formula	symmetry	system	theory	result
CuAl$_{7}$	Cm, #8	-	r²SCAN+SOC	density of states within about 0.4 eV of the Fermi level 0.333 states/eV per atom
Ti$_{6}$Al$_{2}$P	P-62m, #189	neutral phosphorus on the aluminum site, supercell size: 54 atoms	DFT-LDA	density of states within about 0.4 eV of the Fermi level 0.954 states/eV per atom
ordered Hf$_{0.5}$Ti$_{0.5}$WO$_{4}$	Imm2, #44	-	HISS	density of states within about 0.4 eV of the Fermi level 0.034 states/eV per atom
Y$_{2}$PdGa$_{2}$	C2/m, #12	-	HISS	density of states within about 0.4 eV of the Fermi level 0.487 states/eV per atom
Pt$_{7}$Ni$_{2}$	P-31m, #162	cobalt at the nickel position, 1 out of 6	r²SCAN+rVV10	density of states within about 0.4 eV of the Fermi level 0.890 states/eV per atom; spin polarisation near the Fermi level -27.89 %; net spin moment of the cell 13.87 μB; largest spin moment on one atom 2.301 μB
Ru$_{3}$Ir$_{2}$Cu$_{2}$Al$_{3}$	P-1, #2	neutral ruthenium vacancy (14-fold site), supercell size: 30 atoms	HSE06 hybrid DFT	density of states within about 0.4 eV of the Fermi level 0.522 states/eV per atom
MoMnNi$_{14}$	P4/mmm, #123	-	r2SCAN meta-GGA	density of states within about 0.4 eV of the Fermi level 1.020 states/eV per atom; spin polarisation near the Fermi level -51.26 %; largest spin moment on one atom 3.772 μB
Mo$_{2}$IrRh	Pmm2, #25	neutral molybdenum vacancy (site 2 of 2), supercell size: 32 atoms	r²SCAN+SOC	density of states within about 0.4 eV of the Fermi level 0.815 states/eV per atom